According to RPBE + dilute-defect thermodynamics, RhSi (space group Pnma) (0.2 at.% excess Rh) (remark: the same calculation in r2SCAN missed its lab check on diffusion in compounds; a lower path may exist) has an effective diffusion activation energy along [100] at 300 °C, Rh vacancy mechanism, sum of formation and migration energies of 5.84 eV, an Arrhenius activation energy of D_a for the Rh antisite-vacancy pair at 300 °C, including defect formation and migration of 1.40 eV, an Arrhenius activation energy of D_a for the Si antisite-vacancy pair at 300 °C, including defect formation and migration of 11.24 eV, an effective activation energy for divacancy-mediated diffusion along the a axis at 300 °C (formation + migration) of 4.51 eV, a Q_eff (E_f + E_m) for diffusion via Rh interstitials, ∥ a, 300 °C of 3.32 eV and a Q_eff (E_f + E_m) for diffusion via Si interstitials, ∥ a, 300 °C of 5.56 eV.